Q: What does r2SCAN meta-GGA give for Cu6SnWS8 (F-43m)?
A: The density-of-states mass of the electrons is 0.23 mₑ, the electron mass in the lightest direction is 0.25 mₑ, the electron mass in the heaviest direction is 0.25 mₑ, the electrons' distance to the next band at their edge is 0.72 eV, the density-of-states mass of the holes is 3.44 mₑ and the hole mass in the lightest direction is 1.13 mₑ.